With rev-vdW-DF2//r2SCAN+rVV10, we obtain for a full inhibitor layer of ethanethiol (bound by EtSH + OH* → C2H5S* + H2O) on non-crystalline Al2O3 with 7.2 surface OH groups per square nanometer (grafting density 4.5 molecules/nm², 1.11 nm² simulation cell) (remark: r2SCAN+rVV10 missed its lab check on layers' densities and losses; one patch of a glass that a learned potential made; the full layer is unfavourable at 200 °C and 100 Pa; the slab has a lower form) an average ΔE of reaction per molecule of 0.16 eV and a reaction energy for re-adsorption of the most weakly bound molecule of 0.10 eV.
Calculations on a full inhibitor layer of 1,2,4-triazole (bound by triazole → C2H2N3* + ½ H2) on bare Cu(111) surface (grafting density 5.4 molecules/nm², 1.48 nm² simulation cell) with optB88-vdW//r2SCAN+rVV10 (remark: r2SCAN+rVV10 missed its lab check on layers' densities and losses) yield an average ΔE of reaction per molecule of -0.74 eV and a reaction energy for re-adsorption of the most weakly bound molecule of -0.24 eV.